compound	system	theory	remark	core-level C 1s binding-energy shift (relative to C bonded to H, 2 C and Zr in gaseous ZrCp(NMe2)3) [eV]
α-cristobalite SiO2(101) with 4.9 single silanols per nm²	C atom (in C7H12NZr; bonded to H, 2 C and Zr; one of 5 alike) of the adsorbed product of the step O-Zr(C5H5)(NMe2)2* → O-ZrH(C5H5)(NMe2)* + MeN=CH2 (earlier: ZrCp(NMe2)3 binds at O-H and loses NMe2 as HNMe2), coverage 0.61 per nm²	PBEsol ΔSCF on r2SCAN+rVV10 geometries	not checked against measurements; the product may have lower forms	0.53